Task: estimate the HSE result for CuThNS (R-3m, #166).
Answer: calculated band-gap energy 2.38 eV

Task: estimate the r²SCAN result for Ru2B (P-3m1).
Answer: calculated band-gap energy 0.00 eV